Calculated properties

Formula	Symmetry	System	Method	Remark	Result
bixbyite In2O3	-	In-site Co, charge 0, spin 2, on the In site with 6 O at a mean 2.18 Å, about S6 symmetry, nucleus: O with 1 Co at 2.06 Å and 3 In at 2.16 to 2.23 Å, 2.06 Å from the atom with the most spin, mean of 6 alike	DD-PBE0 on HSE06 geometries	the sign means little, as η is near 1	quadrupole coupling eQVzz/h of ¹⁷O 1.67 MHz
monoclinic HfO2	P21/c	Hf-site Cu, charge -1, spin 1, about C1 symmetry, nucleus: O with 3 Hf at 2.11 to 2.21 Å and 1 Cu at 2.31 Å, 2.31 Å from the atom with the most spin	r2SCAN on HSE06 geometries	the ground state is unsure	quadrupole coupling eQVzz/h of ¹⁷O -1.43 MHz; net spin on the atom (in its Voronoi cell) 0.070 electrons
alpha-quartz SiO2	-	Si-site Ge neighboring Si-site C, charge -1, spin 1/2, about C1 symmetry, nucleus: O with 1 Si at 1.60 Å and 1 Ge at 1.90 Å, 1.9 Å from the atom with the most spin	HSE06 hybrid DFT	this charge is never the stable one; the sign means little, as η is near 1	quadrupole coupling eQVzz/h of ¹⁷O -4.07 MHz; field-gradient asymmetry η 0.93
zircon (ZrSiO4)	-	O monovacancy, charge -1, spin 1/2, about Cs symmetry, nucleus: O with 1 Si at 1.61 Å and 2 Zr at 2.20 to 2.21 Å, 2.21 Å from the atom with the most spin, mean of 2 alike	DD-PBE0 on HSE06 geometries	the sign means little, as η is near 1	quadrupole coupling eQVzz/h of ¹⁷O -2.82 MHz
InGaZnO4	P2/m	Zn-on-Ga antisite neighboring a Zn-on-Ga antisite, Ga and Zn ordered in rows, charge +1, spin 3/2, about Cs symmetry, nucleus: O with 3 Zn at 2.00 to 2.01 Å, with the most spin	r2SCAN on HSE06 geometries	-	quadrupole coupling eQVzz/h of ¹⁷O -9.66 MHz; net spin on the atom (in its Voronoi cell) 0.697 electrons
MgO	Fm-3m	O monovacancy neighboring a Mg monovacancy, charge -1, spin 1/2, about C4v symmetry, nucleus: O with 5 Mg at 1.99 to 2.06 Å, 4.81 Å from the atom with the most spin, mean of 4 alike	r2SCAN on HSE06 geometries	-	quadrupole coupling eQVzz/h of ¹⁷O 1.21 MHz; net spin on the atom (in its Voronoi cell) 0.014 electrons
HfZrO4	Pc	Hf-site Cu, polar orthorhombic phase, Hf and Zr in alternate (001) planes, charge -1, spin 1, about C1 symmetry, nucleus: O with 1 Cu at 2.07 Å, 2 Zr at 2.14 to 2.28 Å and 1 Hf at 2.25 Å, 2.07 Å from the atom with the most spin	r2SCAN on HSE06 geometries	-	quadrupole coupling eQVzz/h of ¹⁷O -2.74 MHz; net spin on the atom (in its Voronoi cell) 0.130 electrons
beta-Si3N4	-	N-site O, charge -2, spin 1/2, on the N site with 3 Si at a mean 1.74 Å, about C1 symmetry, nucleus: O with 2 Si at 1.65 to 1.68 Å, part of the defect, 1.65 Å from the atom with the most spin	r2SCAN on HSE06 geometries	this charge is never the stable one	quadrupole coupling eQVzz/h of ¹⁷O -2.70 MHz; net spin on the atom (in its Voronoi cell) 0.050 electrons
wurtzite ZnO	P63mc	N on O's site next to a vacancy of O, charge +2, spin 1/2, about Cs symmetry, nucleus: O with 4 Zn at 1.96 to 2.00 Å, 3.17 Å from the atom with the most spin, mean of 2 alike	r2SCAN on HSE06 geometries	-	quadrupole coupling eQVzz/h of ¹⁷O -0.91 MHz; net spin on the atom (in its Voronoi cell) 0.054 electrons
β-Ga2O3	C2/m	O-site P, charge +2, spin 1/2, on the O site with 3 Ga at a mean 1.91 Å, about C1 symmetry, nucleus: O with 4 Ga at 1.89 to 2.14 Å, 3.03 Å from the atom with the most spin	r2SCAN on HSE06 geometries	this charge is never the stable one	quadrupole coupling eQVzz/h of ¹⁷O -2.51 MHz; net spin on the atom (in its Voronoi cell) 0.046 electrons
sinoite (Si2N2O)	-	Si monovacancy neighboring an O monovacancy, charge -1, spin 1/2, about C1 symmetry, nucleus: O with 2 Si at 1.61 to 1.63 Å, 2.79 Å from the atom with the most spin	r2SCAN on HSE06 geometries	-	quadrupole coupling eQVzz/h of ¹⁷O -5.18 MHz; net spin on the atom (in its Voronoi cell) -0.001 electrons
alpha-Al2O3	-	native Al interstitial, charge +2, spin 1/2, about C3 symmetry, nucleus: O with 4 Al at 1.83 to 2.01 Å, 2.29 Å from the atom with the most spin, mean of 3 alike	r2SCAN on HSE06 geometries	this charge is never the stable one	quadrupole coupling eQVzz/h of ¹⁷O -1.32 MHz; net spin on the atom (in its Voronoi cell) 0.118 electrons
hexagonal La2O3	P-3m1	interstitial O, charge +1, spin 1/2, about Ci symmetry, nucleus: O with 1 O at 1.32 Å and 3 La at 2.55 to 2.60 Å, part of the defect and with the most spin, mean of 2 alike	r2SCAN on HSE06 geometries	this charge is never the stable one; the sign means little, as η is near 1	quadrupole coupling eQVzz/h of ¹⁷O 13.7 MHz
rutile (TiO2)	-	Ti-site Fe, charge +2, spin 2, about Cs symmetry, nucleus: O with 1 Fe at 1.90 Å and 2 Ti at 2.21 to 2.23 Å, 1.9 Å from the atom with the most spin	r2SCAN on HSE06 geometries	-	quadrupole coupling eQVzz/h of ¹⁷O -8.18 MHz; net spin on the atom (in its Voronoi cell) 0.678 electrons
cubic Y2O3	Ia-3	vacancy of Y, charge +2, spin 3/2, on the Y site with 6 O at a mean 2.28 Å, about C2 symmetry, nucleus: O with 1 O at 1.32 Å and 2 Y at 2.57 to 2.62 Å, 3.67 Å from the atom with the most spin, mean of 2 alike	PBEsol on HSE06 geometries	the state is in doubt; the ground state is unsure; the sign means little, as η is near 1	quadrupole coupling eQVzz/h of ¹⁷O 13.1 MHz
baddeleyite (ZrO2)	-	Zr monovacancy, charge -1, spin 1/2, about C1 symmetry, nucleus: O with 1 O at 1.31 Å and 1 Zr at 2.75 Å, part of the defect and with the most spin	r2SCAN on HSE06 geometries	the state is in doubt	quadrupole coupling eQVzz/h of ¹⁷O 17.5 MHz; net spin on the atom (in its Voronoi cell) 0.612 electrons
zircon-type HfSiO4	-	O monovacancy neighboring an O monovacancy, charge -3, spin 1/2, about C1 symmetry, nucleus: O with 1 Si at 1.63 Å and 2 Hf at 2.11 to 2.19 Å, 2.19 Å from the atom with the most spin	r2SCAN on HSE06 geometries	-	quadrupole coupling eQVzz/h of ¹⁷O -3.62 MHz; net spin on the atom (in its Voronoi cell) 0.049 electrons
rutile GeO2	P42/mnm	vacancy of Ge, charge -2, spin 1, about Ci symmetry, nucleus: O with 2 Ge at 1.90 Å, with the most spin, mean of 2 alike	HSE06 hybrid DFT	the sign means little, as η is near 1	quadrupole coupling eQVzz/h of ¹⁷O -13.3 MHz; field-gradient asymmetry η 0.91